clean Ru(0001), reaction [I]* + Hf(NMe2)4 → NMe2* + [I]Hf(NMe2)3 (Hf(NMe2)4 = tetrakis(dimethylamido)hafnium) at a full inhibitor layer of iodoethane (bound by EtI → C2H4* + I* + ½ H2; 2.5 per nm²), lateral cell area 1.57 nm², under 10 Pa of gas | transition-state theory on rev-vdW-DF2//r2SCAN+rVV10 (remark: not checked against measurements; from a constrained structure, not a true saddle; the products lie above the transition state; with estimated vibrations) | log10 of the net rate per site in s⁻¹ at 150 °C, for this reaction in the absence of competing ones: -18.8 | log10 of the net rate per site in s⁻¹ at 250 °C, for this reaction in the absence of competing ones: -16.5 | log10 of the net rate per site in s⁻¹ at 350 °C, for this reaction in the absence of competing ones: -14.9
dissociation of adsorbed N<sub>2</sub> into 2 adsorbed N atoms on W(110) | optB88-vdW//rev-vdW-DF2 (remark: not checked against measurements) | Δ<sub>r</sub>E for separately adsorbed species: -2.24 eV
In3AlAs4 (space group P-43m), interstitial Ti, an ordered alloy | r2SCAN+rVV10 | titanium Bader net charge at a total defect charge of +4: 1.50 e | titanium Bader net charge at a total defect charge of +3: 1.38 e | titanium Bader net charge at a total defect charge of +2: 1.23 e | titanium Bader net charge at a total defect charge of +1: 1.03 e
(10-10) 180° domain wall in wurtzite AlP, zigzag-oriented inversion boundary, IDB* structure | HSE06 on r2SCAN+rVV10 geometries (remark: not checked against measurements) | domain wall formation energy per unit area: 199.9 mJ/m² | domain-wall migration barrier per unit area: 451.3 mJ/m²
RhSi (rhodium silicide) (space group Pnma), Si-rich by 0.2 at.% | PBEsol + dilute-defect thermodynamics (remark: the same calculation in r2SCAN missed its lab check on diffusion in compounds; a lower path may exist) | effective diffusion activation energy along [100] at 300 °C, Rh vacancy mechanism, sum of formation and migration energies: 3.39 eV | apparent a-axis diffusion activation energy at 300 °C, Rh antisite–vacancy complex mechanism, formation plus migration: 10.86 eV | apparent a-axis diffusion activation energy at 300 °C, Si antisite–vacancy complex mechanism, formation plus migration: 3.08 eV | Q<sub>eff</sub> for a-axis diffusion via divacancies at 300 °C, E<sub>f</sub> + E<sub>m</sub>: 5.02 eV | total effective diffusion barrier (formation + migration) for Rh_i along [100] at 300 °C: 6.63 eV | total effective diffusion barrier (formation + migration) for Si_i along [100] at 300 °C: 3.03 eV
gaseous SiF2(NEtMe), name: (ethylmethylamido)difluorosilicon | r2SCAN-D4//ωB97X-D3(BJ) (remark: not checked against measurements) | vertical IE: 8.01 eV | ionization energy (adiabatic): 7.13 eV | electron affinity at the fixed neutral geometry: 0.69 eV | EA_ad: 1.56 eV | vertical electron detachment energy of the anion: 2.42 eV
interstitial nitrogen just below the aluminum-terminated (001) surface of θ-phase CuAl<sub>2</sub>, adsorbate density 5.5 N nm⁻² (4/cell), lowest-energy position of the weakest-bound atom for depths from 2.15 to 4.3 Å, remaining adsorbates on the surface | rev-vdW-DF2 (remark: this method missed its lab check on pure metals) | ΔE relative to on-surface N: 0.57 eV
orthorhombic Hf<sub>0.5</sub>Zr<sub>0.5</sub>O<sub>2</sub> MIM capacitor with (001)-oriented W electrodes and one O replaced by Cl, d = 2.3 Å from the electrode's outermost plane, interface 1, 2 Hf + 1 W coordination, 7.5×10¹³ cm^-2 | DFT-r2SCAN (remark: one site in one model) | electron transfer to the electrode from the defect (QTAIM/Bader), number of electrons: 0.28 | shortest interatomic distance from the Cl atom to a bonded neighbor, W: 2.45 Å | chlorine Bader charge: -0.78 e
amorphous SiO2 with 4.1 OH per nm², band of the torsion of OH bonded to Si (the lower in wavenumber of 2 such; one mode per cell) at the reacting site after the step O-H* + HfCl4 → O-HfCl3* + HCl, 1.5 nm² cell | rev-vdW-DF2 (remark: not checked against measurements; one small patch, and a learned potential made the glass; the product may have lower forms; less sure, as it couples to atoms that were held) | IR intensity per cell from the dynamic dipole normal to the surface: 1.3 km/mol
HfZrO4 (space group Pc), interstitial O, polar orthorhombic phase, Hf and Zr in alternate (001) planes, charge 0, at a 3-fold site of O, C1 symmetry, local vibrational mode: the only one, mainly a stretch of O-O | DFT-r2SCAN (remark: its lab check passed, but had no case like this; the structure may be metastable in r2SCAN) | harmonic vibrational frequency: 950 cm^-1 | ω<sub>harm</sub> (¹⁶O→¹⁸O at defect O): 921 cm^-1 | harmonic vibrational frequency with one ¹⁶O atom 1.45 Å from the defect's O replaced by ¹⁸O: 927 cm^-1
clean Si(001)-2x1, Ge top layer, neutral Sn atom on Si's site, surface supercell of 2.36 nm² | HSE06-D3(BJ)//r2SCAN+rVV10 (remark: r2SCAN+rVV10 missed its lab check) | E<sub>seg</sub>, 9th → 2nd layer (negative if favorable): -0.34 eV | energy of the atom in the third layer between the dimer rows relative to the ninth layer: -0.25 eV | ΔE(9→3) under a dimer row, negative when favorable: -0.06 eV | E<sub>seg</sub>(9→4), inter-row site, negative = favourable: -0.20 eV | ΔE<sub>seg</sub> (L9 → L4, sub-dimer-row site), <0 favourable: 0.08 eV | energy of the atom in the sixth layer relative to the ninth layer: -0.02 eV
a single Zn adatom on bare TiN(100) | r2SCAN+rVV10 (remark: the program warned about an electronic state) | shortest distance to an N atom at the transition state of the lowest-barrier hop: 2.93 Å | vertical distance above the clean surface's outermost atom at the saddle of the minimum-barrier hop: 2.50 Å | Bader charge at the transition state of the lowest-barrier hop: -0.06 e | abs(μ<sub>spin</sub>) on the adatom (Hirshfeld, easiest-hop saddle): 0.00 μB
Si<sub>3</sub>Ge:P (host space group P-4m2, [P] = 7.5×10²⁰ cm⁻³, 6.25% of Ge sites), non-SOC calculation, ordered alloy host at its undoped r2SCAN lattice constants, periodic neutral impurity array | LAK on r2SCAN geometries (remark: the same calculation in HSE06 missed its lab check) | computed bandgap shift upon doping, measured between the host-like band edges: -0.011 eV
aqueous Si-O scission with HCl as the etching species (Si(OSiH<sub>3</sub>)(OH)<sub>2</sub>-OSiH<sub>3</sub> cluster for SiO<sub>2</sub>), associative mechanism, 3 additional explicit waters, preformed etchant complex at 1 mol/L | ωB97M-V/SMD//B3LYP-D4 (remark: this method missed its lab check) | Gibbs free energy of the reactant complex relative to the separated reactants at 25 °C: 13.8 kJ mol⁻¹ | ΔG of the adduct intermediate with respect to the separate reactants at 25 °C: 82.4 kJ mol⁻¹ | G<sub>rel</sub>(TS2) at 25 °C (Si–O bond rupture, isolated reactants = 0): 85.6 kJ mol⁻¹ | relative free energy of the product complex (PC) at 25 °C, with the sum of the isolated reactants set to zero: 61.5 kJ mol⁻¹
Ir(CH<sub>2</sub>CHCH<sub>2</sub>)<sub>2</sub>(CH<sub>2</sub>CCH<sub>2</sub>)* → Ir(CH<sub>2</sub>CHCH<sub>2</sub>)<sub>2</sub>* + CH<sub>2</sub>CCH<sub>2</sub>* on Ir(211) | harmonic transition-state theory on optB88-vdW//rev-vdW-DF2 (remark: the same calculation in rev-vdW-DF2 missed its lab check on barriers) | log10 of the forward rate coefficient in s⁻¹ at 200 °C: 12.0 | log10 of the forward rate coefficient in s⁻¹ at 300 °C: 12.2 | log10 of the forward rate coefficient in s⁻¹ at 400 °C: 12.3 | log10 k<sub>b</sub> (s⁻¹ per site, unit coverages) at 300 °C: 7.9
missing oxygen atom in amorphous In-Ga oxide with an In-to-Ga atomic ratio of 1:2, averaged across sites | HSE06 (relaxed in HSE06) (remark: a learned potential made the glass; probably too shallow; leaves out levels buried in the valence band, so may be too shallow; some of its traps are shallow in r2SCAN, and may ionise in a larger cell) | occupied defect-state KS energy minus CBM energy, charge 0: -1.82 eV